Calculated properties

At the HSE06+rVV10 on r²SCAN+rVV10 geometries level, Na adatom on a free-standing 1H-MoTe2 monolayer containing a single top-layer Te vacancy (remark: not checked against measurements) shows a permeation barrier through the sheet from the upper side, relative to the adsorption site where the atom lands of 3.63 eV and an out-of-plane diffusion barrier across the sheet from the bottom side, from the landing site of 3.63 eV.

At the r²SCAN+rVV10 level, isolated zinc atom on a free-standing hexagonal BN monolayer with a quadruple vacancy, formed by removing one N atom and the three atoms bonded to it (remark: not checked against measurements; the atom falls into the opening, which then holds it; leaving the opening costs more) shows a through-plane migration barrier across the sheet from the landing site of 0.00 eV.

At the HSE06+rVV10 on r²SCAN+rVV10 geometries level, one Ag atom on free-standing monolayer 1H-MoSe2 with O in place of one Se of the upper face (remark: not checked against measurements) shows a permeation barrier through the sheet from the upper side, relative to the adsorption site where the atom lands of 3.57 eV and an out-of-plane diffusion barrier across the sheet from the bottom side, from the landing site of 3.48 eV.

At the HSE06+rVV10 on r²SCAN+rVV10 geometries level, single Ti atom on freestanding pristine monolayer HfS2 in the 1T phase (remark: not checked against measurements; assumes that the spin changes freely) shows a through-plane migration barrier across the sheet from the landing site of 3.36 eV.

At the rev-vdW-DF2 on r²SCAN+rVV10 geometries level, one Mo atom on freestanding single-layer h-BN with an isolated N monovacancy (remark: not checked against measurements; assumes that the spin changes freely) shows a permeation barrier through the sheet from the upper side, relative to the adsorption site where the atom lands of 2.95 eV and an out-of-plane diffusion barrier across the sheet from the bottom side, from the landing site of 2.95 eV.

At the rev-vdW-DF2 on r²SCAN+rVV10 geometries level, single Ca atom on freestanding pristine monolayer SnS2 in the 1T phase (remark: not checked against measurements; a trap on the path costs more to leave) shows a through-plane migration barrier across the sheet from the landing site of 1.87 eV.

At the RPBE on r²SCAN+rVV10 geometries level, one Ga atom on free-standing monolayer 1H-MoS2 with two S vacancies, one in each face and as close as they can be (remark: not checked against measurements) shows a through-plane migration barrier across the sheet from the landing site of 3.32 eV.

At the HSE06+rVV10 on r²SCAN+rVV10 geometries level, one Mo atom on free-standing graphene with a divacancy whose 4 rim atoms each carry one H (remark: not checked against measurements; a trap on the path costs more to leave) shows a through-plane migration barrier across the sheet from the landing site of 2.37 eV.

At the r²SCAN+rVV10 level, one Cr atom on free-standing pristine monolayer 1H-MoTe2 (remark: not checked against measurements; the top is a crossing of two electronic states; a trap on the path costs more to leave; assumes that the spin changes freely) shows a through-plane migration barrier across the sheet from the landing site of 1.51 eV.

According to HSE06+rVV10 on r²SCAN+rVV10 geometries, one In atom on free-standing single-layer h-BN with a one-ring hole of six atoms, mono-H-terminated at its 6 rim atoms (remark: not checked against measurements) has a through-plane migration barrier across the sheet from the landing site of 1.54 eV.

According to RPBE on r²SCAN+rVV10 geometries, 1T-TiS2 monolayer, free-standing, with adjacent upper-face and lower-face S vacancies at minimum separation and one Bi atom (remark: not checked against measurements; the empty opening is metastable; assumes that the spin changes freely) has a through-plane migration barrier across the sheet from the landing site of 1.56 eV.

According to RPBE on r²SCAN+rVV10 geometries, one Sb atom on free-standing graphene with a divacancy whose 4 rim atoms are alternately substituted by N and O (remark: not checked against measurements) has a through-plane migration barrier across the sheet from the landing site of 2.52 eV.

At the RPBE on r²SCAN+rVV10 geometries level, one Rh atom on free-standing monolayer 1H-WS2 with one W vacancy (remark: not checked against measurements; a trap on the path costs more to leave; leaving the opening costs more) shows a through-plane migration barrier across the sheet from the landing site of 0.07 eV.

According to RPBE on r²SCAN+rVV10 geometries, single Pt atom on freestanding 1H-phase WSe2 monolayer with both Se atoms removed from each of two neighbouring columns (remark: not checked against measurements; leaving the opening costs more) has a through-plane migration barrier across the sheet from the landing site of 1.15 eV.

At the rev-vdW-DF2 on r²SCAN+rVV10 geometries level, one titanium atom on an unsupported 1H-WS2 monolayer with two neighbouring sulfur vacancies on the upper side (remark: not checked against measurements) shows a permeation barrier through the sheet from the upper side, relative to the adsorption site where the atom lands of 3.88 eV and an out-of-plane diffusion barrier across the sheet from the bottom side, from the landing site of 1.42 eV.

According to rev-vdW-DF2, one tin atom on an unsupported, defect-free monolayer of 1H-TaS2 (remark: not checked against measurements) has a through-plane migration barrier across the sheet from the landing site of 5.87 eV.